Computed values

minium (trilead tetraoxide), (110) surface plane, Pb-terminated, with O beneath by r2SCAN -> shift of the outer Pb atoms toward the vacuum, relative to the slab midplane -0.40 Å
Ba3(BO3)2 in R-3c, (01-12) surface, ending in O over Ba by r2SCAN -> shift of the outer O atoms toward the vacuum, relative to the slab midplane -0.26 Å
Cs3HgBr5 in Pnma, (011) surface, ending in Br over Br and Hg by r2SCAN+rVV10 -> shift of the outer Br atoms toward the vacuum, relative to the slab midplane -0.43 Å
(10-14)-oriented rhombohedral KPrS2 surface in R-3m, #166, S-terminated, with KPr beneath by r2SCAN+rVV10 -> shift of the outer S atoms toward the vacuum, relative to the slab midplane -0.02 Å
(11-20)-oriented hexagonal Ba3ZnTiWO9 surface in P6_3mc, #186, terminated by 2 O, with O beneath by r2SCAN -> shift of the outer O atoms toward the vacuum, relative to the slab midplane -0.14 Å
Bi2PdO4 in P4/ncc, (110) surface, ending in half a plane of Bi over 2 O by r2SCAN -> shift of the outer Bi atoms toward the vacuum, relative to the slab midplane -0.52 Å
ScVO2(SeO3)2 in P21/c, (001) surface, ending in O2Se over O by r2SCAN -> shift of the outer Se atoms toward the vacuum, relative to the slab midplane 0.03 Å
BiTeSe in C2/m, (001) surface, ending in BiTe over Se by r2SCAN+rVV10 -> shift of the outer Bi atoms toward the vacuum, relative to the slab midplane -0.32 Å, shift of the outer Te atoms toward the vacuum, relative to the slab midplane -0.28 Å
high-pressure clinoenstatite (magnesium metasilicate) in C2/c, #15, (010) surface plane, MgO2-terminated, with MgSi2O2 beneath by r2SCAN -> shift of the outer Mg atoms toward the vacuum, relative to the slab midplane -0.25 Å, shift of the outer O atoms toward the vacuum, relative to the slab midplane -0.01 Å
(100)-oriented C15 YFe2 surface in Fd-3m, #227, terminated by a half-occupied layer of Y, with 2 Fe beneath by r2SCAN -> shift of the outer Y atoms toward the vacuum, relative to the slab midplane 0.05 Å
C2H20CuLi2N6O22P6 in P-1, (001) surface, ending in H (out of LiH) over HN (out of HNO), H (out of CH), N, C (out of CH), O (out of HNO), H, Li (out of LiH) and HN by r2SCAN+rVV10 -> shift of the outer H atoms toward the vacuum, relative to the slab midplane -1.55 Å
(2-12)-oriented triclinic NbS2F2 surface in P-1, #2, terminated by 2 F (out of SF2), with S (out of Nb2S2), SF2, Nb2S (out of Nb2S2), S (out of SF2) and SF2 beneath by r2SCAN+rVV10 -> shift of the outer F atoms toward the vacuum, relative to the slab midplane -0.90 Å
(100)-oriented cubic MnCu4Sn surface in F-43m, #216, terminated by a half-occupied layer of Mn, with 2 Cu beneath by r2SCAN -> shift of the outer Mn atoms toward the vacuum, relative to the slab midplane -0.48 Å
(111)-oriented cubic HfZr3O surface in Pm-3m, #221, terminated by a half-occupied layer of O, with HfZr3 beneath by r2SCAN -> shift of the outer O atoms toward the vacuum, relative to the slab midplane -0.41 Å
(0001)-oriented rhombohedral Bi2Sn3Te6 surface in R-3m, #166, Te-terminated, with Bi beneath by r2SCAN+rVV10 -> shift of the outer Te atoms toward the vacuum, relative to the slab midplane -0.01 Å
(20-1)-oriented monoclinic KGdPdO3 surface in C2/m, #12, O-terminated, with K beneath by r2SCAN -> shift of the outer O atoms toward the vacuum, relative to the slab midplane -0.28 Å
(110)-oriented cubic barium metastannate surface, terminated by a half-occupied layer of O, with BaSnO beneath by r2SCAN -> shift of the outer O atoms toward the vacuum, relative to the slab midplane -0.28 Å
(111)-oriented orthorhombic molybdenum hemicarbide surface, Mo-terminated, with Mo, Mo and 2 C beneath by r2SCAN -> shift of the outer Mo atoms toward the vacuum, relative to the slab midplane -0.24 Å
cubic dicesium sodium yttrium hexachloride (Cs2NaYCl6) in Fm-3m, #225, (110) surface plane, terminated by a half-occupied layer of Cl, with Cs2NaYCl2 beneath by r2SCAN+rVV10 -> shift of the outer Cl atoms toward the vacuum, relative to the slab midplane -0.12 Å
rhombohedral trimagnesium dinitride (Mg3N2) in R-3c, #167, (0001) surface plane, N-terminated, with 3 Mg beneath by r2SCAN -> shift of the outer N atoms toward the vacuum, relative to the slab midplane -0.40 Å
Ca2P2Se6 in P21/c, (100) surface, ending in Se over Se and Ca by r2SCAN -> shift of the outer Se atoms toward the vacuum, relative to the slab midplane -0.13 Å
(100)-oriented monoclinic Cd2UO5 surface in C2/c, #15, O-terminated, with Cd beneath by r2SCAN -> shift of the outer O atoms toward the vacuum, relative to the slab midplane -0.07 Å
(010)-oriented monoclinic Mn3Pd7 surface in C2/m, #12, Mn3Pd7-terminated, with Mn3Pd7 beneath by r2SCAN -> shift of the outer Mn atoms toward the vacuum, relative to the slab midplane -0.04 Å, shift of the outer Pd atoms toward the vacuum, relative to the slab midplane -0.02 Å
Zn4V2O9 in P21, (001) surface, ending in 2 O (out of 3 O) over O, V, half a plane of V, O, ZnO, O (out of 3 O) and 2 O by r2SCAN -> shift of the outer O atoms toward the vacuum, relative to the slab midplane 0.09 Å